First-principles data

NaLiTaNbS6 (space group R3) was studied in PBE (remark: doubtful: the cell and its end members may not have kept one structure), where its energy of mixing from Li2TaNbS6 and Na2TaNbS6 in the R3 structure equals 10.43 meV/atom.